Simulation summary

* adsorbate-free GaN(101̄0), recoil ejection of Ga from the surface, Ga atom 0.26 Å below the topmost atom, with 3 Ga-N bonds to the surface, 10.3 eV recoil along the outward surface normal, 0.99 nm² cell, 0 K, single trajectory: r2SCAN molecular dynamics pull-back force on Ga at 98.93 fs 1.21 eV/Å, pull-back force on Ga at 121.38 fs 0.88 eV/Å, pull-back force on Ga at 146.64 fs 0.44 eV/Å